Within PBE, tetragonal tungstic oxide (space group P4/nmm) is found to have a lowest optical phonon at the zone centre (negative if imaginary) of -182.6 cm⁻¹. HfZr2MoN4 (space group C2/m) was studied in PET-OMat-S (machine-learned potential), where its lowest optical phonon at the zone centre (negative if imaginary) equals -44.94 cm⁻¹. Within MACE-MPA-0 (machine-learned potential), Ba3ZrHf2O9 (space group P4/mmm) is found to have a lowest optical phonon at the zone centre (negative if imaginary) of 65.68 cm⁻¹. HfCrFe2 (space group P4/mmm) (uniaxial [001] strain of -2.4%) was studied in PET-MAD-S 1.6 (machine-learned potential), where its lowest optical phonon at the zone centre (negative if imaginary) equals 92.41 cm⁻¹. Within PET-MAD-S 1.6 (machine-learned potential), RbSrInP2 (space group P-4m2) is found to have a lowest optical phonon at the zone centre (negative if imaginary) of 39.96 cm⁻¹. Within PET-OMat-S (machine-learned potential), InAl3PSbAs2 (space group Amm2) is found to have a lowest optical phonon at the zone centre (negative if imaginary) of 32.43 cm⁻¹. Within r2SCAN, β-lithium aluminide (space group Fd-3m) (+1% (111) biaxial strain) is found to have a lowest optical phonon at the zone centre (negative if imaginary) of 262.6 cm⁻¹. Within PET-OMat-S (machine-learned potential), PdPt4Ni3 (space group P4mm) is found to have a lowest optical phonon at the zone centre (negative if imaginary) of 84.79 cm⁻¹. Within GFN1-xTB (tight binding), Ga8P3NAs4 (space group R3m) is found to have a lowest optical phonon at the zone centre (negative if imaginary) of 50.84 cm⁻¹. HfSSe (space group C2/m) (under 4.5 GPa pressure) was studied in PET-MAD-S 1.6+D3(BJ) (machine-learned potential), where its lowest optical phonon at the zone centre (negative if imaginary) equals 58.44 cm⁻¹. Rh3Si2 (space group P-3m1) (-1% (0001) biaxial strain) was studied in PBEsol, where its lowest optical phonon at the zone centre (negative if imaginary) equals 180.3 cm⁻¹. Within PET-MAD-S 1.6 (machine-learned potential), HfPtSi (space group Pnma) is found to have a lowest optical phonon at the zone centre (negative if imaginary) of 69.92 cm⁻¹. BSbO4 (space group P6422) was studied in MACE-MPA-0 (machine-learned potential), where its lowest optical phonon at the zone centre (negative if imaginary) equals -145.6 cm⁻¹. Within MACE-MPA-0 (machine-learned potential), MgCd2Sn3O6 (space group P3m1) is found to have a lowest optical phonon at the zone centre (negative if imaginary) of -35.56 cm⁻¹. Within LDA, ordered AlAs0.5P0.5 (space group P-4m2) (uniaxial [001] strain of -1.5%) is found to have a lowest optical phonon at the zone centre (negative if imaginary) of 114.4 cm⁻¹. CsLuTi2O6 (space group Amm2) was studied in PBE, where its lowest optical phonon at the zone centre (negative if imaginary) equals 17.05 cm⁻¹. ordered In0.4Al0.6P (space group R3m) was studied in PET-OMat-S (machine-learned potential), where its lowest optical phonon at the zone centre (negative if imaginary) equals 43.04 cm⁻¹. Within GFN1-xTB (tight binding), SnSi3 (space group P-4m2) is found to have a lowest optical phonon at the zone centre (negative if imaginary) of 73.05 cm⁻¹. Within PBE, ordered Si0.5Ge0.25Sn0.25 (space group Pmm2) (+3% biaxial strain in (001), no Poisson relaxation) is found to have a lowest optical phonon at the zone centre (negative if imaginary) of 85.13 cm⁻¹. ordered Si0.5Ge0.5 (space group P21/m) (+1% (001) biaxial strain) was studied in MACE-MPA-0 (machine-learned potential), where its lowest optical phonon at the zone centre (negative if imaginary) equals 91.20 cm⁻¹. Ga3PAs2 (space group Imm2) was studied in PET-OMAD-S (machine-learned potential), where its lowest optical phonon at the zone centre (negative if imaginary) equals 71.57 cm⁻¹. Ba2ZrSnO6 (space group P4/mmm) was studied in PBE, where its lowest optical phonon at the zone centre (negative if imaginary) equals 79.22 cm⁻¹, its mean electronic relative permittivity equals 4.762, its long-wavelength refractive index (mean over directions) equals 2.182 and its birefringence (extraordinary less ordinary index) equals 0.009. rutile (titania) (shear strain of +3.6% between the [110] and [001] directions) was studied in PET-OMAD-S+D3(BJ) (machine-learned potential), where its lowest optical phonon at the zone centre (negative if imaginary) equals 40.40 cm⁻¹. Within r2SCAN, LaHg2 (space group P6/mmm) is found to have a lowest optical phonon at the zone centre (negative if imaginary) of 43.54 cm⁻¹. Within PET-MAD-S 1.6 (machine-learned potential), OsPSb (space group Pmn21) is found to have a lowest optical phonon at the zone centre (negative if imaginary) of 101.8 cm⁻¹. Within SevenNet-0 (machine-learned potential), RbAg2I3 (space group Cmcm) is found to have a lowest optical phonon at the zone centre (negative if imaginary) of 18.21 cm⁻¹. Within PBEsol, ordered Mg0.5Cd0.5S0.5Se0.5 (space group P3m1) is found to have a lowest optical phonon at the zone centre (negative if imaginary) of 47.52 cm⁻¹, a mean electronic relative permittivity of 5.425 and a long-wavelength refractive index (mean over directions) of 2.329. Within PET-OMAD-S+D3(BJ) (machine-learned potential), ordered In0.75Ga0.25Se (space group P3m1) is found to have a lowest optical phonon at the zone centre (negative if imaginary) of 21.53 cm⁻¹. Within PBE, CuAlSiSe4 (space group I-4) (+3% (001) biaxial strain) is found to have a lowest optical phonon at the zone centre (negative if imaginary) of 67.89 cm⁻¹. Zr5Bi3Sb (space group P63/mcm) was studied in MACE-MPA-0 (machine-learned potential), where its lowest optical phonon at the zone centre (negative if imaginary) equals 50.79 cm⁻¹. Nb2CN (space group R-3m) (uniaxial [0001] strain of +1.6%) was studied in r2SCAN, where its lowest optical phonon at the zone centre (negative if imaginary) equals 159.2 cm⁻¹. KLaRu2O6 (space group Amm2) (+3% biaxial strain in the (001) plane) was studied in PBEsol, where its lowest optical phonon at the zone centre (negative if imaginary) equals 100.1 cm⁻¹.